r²SCAN+rVV10 shifted to the HSE06 gap gives C<sub>15</sub>H<sub>14</sub>BrNO<sub>2</sub> in P-1 a refractive index extrapolated to infinite wavelength of 1.79, a high-frequency dielectric constant of 3.22, an index of refraction at 589 nm of 1.84, a Δn (long-wavelength limit) of 0.334, a birefringence Δn at 589 nm of 0.377 and an Abbe number V<sub>d</sub> of 23.
r²SCAN+U shifted to the HSE06 gap gives V2SiO4 in Pnma a refractive index extrapolated to infinite wavelength of 1.88, a high-frequency dielectric constant of 3.52, an index of refraction at 589 nm of 1.91, a Δn (long-wavelength limit) of 0.031, a birefringence Δn at 589 nm of 0.037 and an Abbe number V<sub>d</sub> of 32.
r²SCAN shifted to the HSE06 gap predicts that AcHCl2 in P21/m has a refractive index extrapolated to infinite wavelength of 1.87, a high-frequency dielectric constant of 3.52, an index of refraction at 589 nm of 1.91, a Δn (long-wavelength limit) of 0.043, a birefringence Δn at 589 nm of 0.048 and an Abbe number V<sub>d</sub> of 35.
r²SCAN+U shifted to the HSE06 gap predicts that Fe<sub>2</sub>P<sub>2</sub>O<sub>7</sub> in P2<sub>1</sub>/c has a refractive index extrapolated to infinite wavelength of 1.73, a high-frequency dielectric constant of 2.99, an index of refraction at 589 nm of 1.75, a Δn (long-wavelength limit) of 0.019, a birefringence Δn at 589 nm of 0.021 and an Abbe number V<sub>d</sub> of 56.
r²SCAN+rVV10 shifted to the HSE06 gap predicts that the mercury rhenium bromide Hg<sub>2</sub>ReBr<sub>8</sub> in C2/m has a refractive index extrapolated to infinite wavelength of 2.26, a high-frequency dielectric constant of 5.10, an index of refraction at 589 nm of 2.51, a Δn (long-wavelength limit) of 0.145, a birefringence Δn at 589 nm of 0.261 and an absorption threshold for vertical transitions at α = 1 μm⁻¹ of 2.22 eV.
r²SCAN shifted to the HSE06 gap with spin–orbit coupling predicts that intermetallic Ti<sub>2</sub>Ni<sub>2</sub>GaBi in I-42d has a refractive index extrapolated to infinite wavelength of 4.79, a high-frequency dielectric constant of 22.9, an index of refraction at 589 nm of 4.61, a Δn (long-wavelength limit) of 0.012, a birefringence Δn at 589 nm of 0.445 and an absorption threshold for vertical transitions at α = 1 μm⁻¹ of 1.03 eV.
r²SCAN+U shifted to the HSE06 gap predicts that the thallium chromium fluoride TlCrF<sub>3</sub> in P4/mbm has a refractive index extrapolated to infinite wavelength of 1.86, a high-frequency dielectric constant of 3.47, an index of refraction at 589 nm of 1.95, a Δn (long-wavelength limit) of 0.069, a birefringence Δn at 589 nm of 0.122 and an absorption threshold for vertical transitions at α = 1 μm⁻¹ of 2.66 eV.
r²SCAN shifted to the HSE06 gap gives LiHfNiGa in F-43m a refractive index extrapolated to infinite wavelength of 4.39, a high-frequency dielectric constant of 19.2, an index of refraction at 589 nm of 4.87, an absorption threshold for vertical transitions at α = 1 μm⁻¹ of 1.68 eV, a computed onset energy in excess of the band gap E<sub>g</sub> of 0.59 eV and an absorption threshold for vertical transitions at α = 10 μm⁻¹ of 1.70 eV.
r²SCAN+U+rVV10 shifted to the HSE06 gap predicts that CsUVCl6 in P312 has a refractive index extrapolated to infinite wavelength of 1.66, a high-frequency dielectric constant of 2.76, an index of refraction at 589 nm of 1.69, a Δn (long-wavelength limit) of 0.029, a birefringence Δn at 589 nm of 0.038 and an Abbe number V<sub>d</sub> of 23.
r²SCAN+U shifted to the HSE06 gap gives CaLaCrMoO<sub>6</sub> in Pc a refractive index extrapolated to infinite wavelength of 2.35, a high-frequency dielectric constant of 5.53, an index of refraction at 589 nm of 1.90, a Δn (long-wavelength limit) of 0.091, a birefringence Δn at 589 nm of 0.329 and an absorption threshold for vertical transitions at α = 1 μm⁻¹ of 1.76 eV.
r²SCAN+rVV10 shifted to the HSE06 gap gives C<sub>18</sub>H<sub>30</sub>O<sub>2</sub> in P-1 a refractive index extrapolated to infinite wavelength of 1.66, a high-frequency dielectric constant of 2.76, an index of refraction at 589 nm of 1.69, a Δn (long-wavelength limit) of 0.173, a birefringence Δn at 589 nm of 0.197 and an Abbe number V<sub>d</sub> of 32.
r²SCAN shifted to the HSE06 gap gives the gadolinium bismuth oxide Gd<sub>3</sub>Bi<sub>5</sub>O<sub>12</sub> in I-43m a refractive index extrapolated to infinite wavelength of 2.19, a high-frequency dielectric constant of 4.78, an index of refraction at 589 nm of 2.27, an Abbe number V<sub>d</sub> of 18, an absorption threshold for vertical transitions at α = 1 μm⁻¹ of 3.87 eV and a computed onset energy in excess of the band gap E<sub>g</sub> of 0.01 eV.
r²SCAN+rVV10 shifted to the HSE06 gap predicts that the cesium rubidium thallium chloride CsRb<sub>2</sub>Tl<sub>3</sub>Cl<sub>6</sub> in C2/m has a refractive index extrapolated to infinite wavelength of 1.79, a high-frequency dielectric constant of 3.21, an index of refraction at 589 nm of 1.83, a Δn (long-wavelength limit) of 0.008, a birefringence Δn at 589 nm of 0.008 and an Abbe number V<sub>d</sub> of 27.
r²SCAN shifted to the HSE06 gap predicts that La<sub>2</sub>LuSbO<sub>7</sub> in Imma has a refractive index extrapolated to infinite wavelength of 1.95, a high-frequency dielectric constant of 3.81, an index of refraction at 589 nm of 1.98, a Δn (long-wavelength limit) of 0.008, a birefringence Δn at 589 nm of 0.009 and an Abbe number V<sub>d</sub> of 43.
r²SCAN+rVV10 shifted to the HSE06 gap gives the barium antimonide Ba<sub>3</sub>Sb<sub>2</sub> in R-3c a refractive index extrapolated to infinite wavelength of 2.67, a high-frequency dielectric constant of 7.10, an index of refraction at 589 nm of 3.93, a Δn (long-wavelength limit) of 0.098, a birefringence Δn at 589 nm of 0.967 and an absorption threshold for vertical transitions at α = 1 μm⁻¹ of 1.68 eV.
r²SCAN+rVV10 shifted to the HSE06 gap gives Rb3Au2TlSb2 in Pm a refractive index extrapolated to infinite wavelength of 3.28, a high-frequency dielectric constant of 10.8, an index of refraction at 589 nm of 3.60, a Δn (long-wavelength limit) of 0.628, a birefringence Δn at 589 nm of 0.674 and an absorption threshold for vertical transitions at α = 1 μm⁻¹ of 1.21 eV.
r²SCAN+rVV10 shifted to the HSE06 gap gives the potassium tin selenide KSnSe<sub>3</sub> in P-1 a refractive index extrapolated to infinite wavelength of 2.53, a high-frequency dielectric constant of 6.41, an index of refraction at 589 nm of 2.87, a Δn (long-wavelength limit) of 0.475, a birefringence Δn at 589 nm of 0.755 and an absorption threshold for vertical transitions at α = 1 μm⁻¹ of 1.97 eV.
r²SCAN+rVV10 shifted to the HSE06 gap gives Sr<sub>2</sub>Sn(Se<sub>4</sub>)(OH)<sub>6</sub>·6H<sub>2</sub>O in P-1 a refractive index extrapolated to infinite wavelength of 1.93, a high-frequency dielectric constant of 3.71, an index of refraction at 589 nm of 2.02, a Δn (long-wavelength limit) of 0.389, a birefringence Δn at 589 nm of 0.564 and an absorption threshold for vertical transitions at α = 1 μm⁻¹ of 2.51 eV.
r²SCAN shifted to the HSE06 gap predicts that the barium hafnium oxide Ba<sub>2</sub>HfO<sub>4</sub> in I4/mmm has a refractive index extrapolated to infinite wavelength of 1.97, a high-frequency dielectric constant of 3.87, an index of refraction at 589 nm of 2.00, a Δn (long-wavelength limit) of 0.038, a birefringence Δn at 589 nm of 0.041 and an Abbe number V<sub>d</sub> of 40.
r²SCAN+rVV10 shifted to the HSE06 gap gives the aluminum telluride Al<sub>2</sub>Te<sub>3</sub> in Cc a refractive index extrapolated to infinite wavelength of 2.71, a high-frequency dielectric constant of 7.32, an index of refraction at 589 nm of 3.00, a Δn (long-wavelength limit) of 0.064, a birefringence Δn at 589 nm of 0.084 and an absorption threshold for vertical transitions at α = 1 μm⁻¹ of 2.34 eV.
r²SCAN shifted to the HSE06 gap predicts that the gadolinium yttrium vanadium oxide Gd<sub>3</sub>YV<sub>4</sub>O<sub>16</sub> in C222 has a refractive index extrapolated to infinite wavelength of 2.04, a high-frequency dielectric constant of 4.17, an index of refraction at 589 nm of 2.09, a Δn (long-wavelength limit) of 0.163, a birefringence Δn at 589 nm of 0.177 and an Abbe number V<sub>d</sub> of 28.
r²SCAN+rVV10 shifted to the HSE06 gap gives RbLuPo2 in R-3m a refractive index extrapolated to infinite wavelength of 2.69, a high-frequency dielectric constant of 7.24, an index of refraction at 589 nm of 3.20, a Δn (long-wavelength limit) of 0.190, a birefringence Δn at 589 nm of 0.474 and an absorption threshold for vertical transitions at α = 1 μm⁻¹ of 2.20 eV.
r²SCAN shifted to the HSE06 gap predicts that orthorhombic Ba1 F5 In1 in Immm has a refractive index extrapolated to infinite wavelength of 1.41, a high-frequency dielectric constant of 2.00, an index of refraction at 589 nm of 1.42, a Δn (long-wavelength limit) of 0.015, a birefringence Δn at 589 nm of 0.016 and an Abbe number V<sub>d</sub> of 82.
r²SCAN+U shifted to the HSE06 gap predicts that CaMnAs2O7 in P21/c has a refractive index extrapolated to infinite wavelength of 1.74, a high-frequency dielectric constant of 3.02, an index of refraction at 589 nm of 1.76, a Δn (long-wavelength limit) of 0.047, a birefringence Δn at 589 nm of 0.050 and an Abbe number V<sub>d</sub> of 42.
r²SCAN shifted to the HSE06 gap gives Ce2CdN2Te2 in P42/nmc a refractive index extrapolated to infinite wavelength of 3.31, a high-frequency dielectric constant of 10.9, an index of refraction at 589 nm of 3.91, a Δn (long-wavelength limit) of 0.153, a birefringence Δn at 589 nm of 0.018 and an absorption threshold for vertical transitions at α = 1 μm⁻¹ of 1.33 eV.
r²SCAN shifted to the HSE06 gap predicts that the strontium titanium nitride Sr<sub>5</sub>Ti<sub>2</sub>N<sub>6</sub> in P-1 has a refractive index extrapolated to infinite wavelength of 2.38, a high-frequency dielectric constant of 5.67, an index of refraction at 589 nm of 2.54, a Δn (long-wavelength limit) of 0.070, a birefringence Δn at 589 nm of 0.085 and an absorption threshold for vertical transitions at α = 1 μm⁻¹ of 2.95 eV.
r²SCAN+rVV10 shifted to the HSE06 gap gives Rb2NpPuBr8 in P-1 a refractive index extrapolated to infinite wavelength of 1.74, a high-frequency dielectric constant of 3.04, an index of refraction at 589 nm of 1.78, a Δn (long-wavelength limit) of 0.081, a birefringence Δn at 589 nm of 0.106 and an absorption threshold for vertical transitions at α = 1 μm⁻¹ of 2.81 eV.
r²SCAN+rVV10 shifted to the HSE06 gap gives the barium aluminum antimonide Ba<sub>3</sub>Al<sub>2</sub>Sb<sub>4</sub> in Pnma a refractive index extrapolated to infinite wavelength of 3.22, a high-frequency dielectric constant of 10.4, an index of refraction at 589 nm of 4.05, a Δn (long-wavelength limit) of 0.119, a birefringence Δn at 589 nm of 0.358 and an absorption threshold for vertical transitions at α = 1 μm⁻¹ of 1.33 eV.
r²SCAN shifted to the HSE06 gap predicts that BiBO<sub>3</sub> in P2<sub>1</sub>/c has a refractive index extrapolated to infinite wavelength of 2.02, a high-frequency dielectric constant of 4.10, an index of refraction at 589 nm of 2.08, a Δn (long-wavelength limit) of 0.080, a birefringence Δn at 589 nm of 0.086 and an Abbe number V<sub>d</sub> of 28.
r²SCAN+rVV10 shifted to the HSE06 gap predicts that the rubidium lanthanum cerium sulfide Rb<sub>3</sub>LaCe<sub>2</sub>S<sub>6</sub> in C2/m has a refractive index extrapolated to infinite wavelength of 1.99, a high-frequency dielectric constant of 3.95, an index of refraction at 589 nm of 2.04, a Δn (long-wavelength limit) of 0.091, a birefringence Δn at 589 nm of 0.106 and an Abbe number V<sub>d</sub> of 24.
r²SCAN+rVV10 shifted to the HSE06 gap predicts that tetragonal Cl4 F1 U1 in I4/m has a refractive index extrapolated to infinite wavelength of 1.80, a high-frequency dielectric constant of 3.26, an index of refraction at 589 nm of 1.85, a Δn (long-wavelength limit) of 0.304, a birefringence Δn at 589 nm of 0.340 and an Abbe number V<sub>d</sub> of 26.
r²SCAN shifted to the HSE06 gap predicts that Dy2CuB8O16 in P21/c has a refractive index extrapolated to infinite wavelength of 1.66, a high-frequency dielectric constant of 2.76, an index of refraction at 589 nm of 1.67, a Δn (long-wavelength limit) of 0.072, a birefringence Δn at 589 nm of 0.077 and an Abbe number V<sub>d</sub> of 81.